DFT results

formula & space group & case & theory & result \\
\hline
hexagonal WMoS2Te2 & P-6m2 & ε_biax = -0.8% in the (0001) plane & rVV10 & E_strain 1.531 meV atom⁻¹; average in-plane normal stress (+ tensile, − compressive) -1.466 GPa \\
monoclinic NiCu4 & C2/m & ε_biax = -0.5% in the (100) plane & MEAM (force field) & E_strain 0.460 meV atom⁻¹; average in-plane normal stress (+ tensile, − compressive) -1.258 GPa \\
perovskite GdScO3 & - & uniaxial strain ε = +3% along [100] & rigid-ion Morse (force field) & E_strain 8.298 meV atom⁻¹; axial stress under uniaxial loading (tensile positive) 6.948 GPa \\
InGaPAs & P-4m2 & -3.6% biaxial strain in the (110) plane & PBE & E_strain 20.89 meV atom⁻¹; average in-plane normal stress (+ tensile, − compressive) -3.877 GPa \\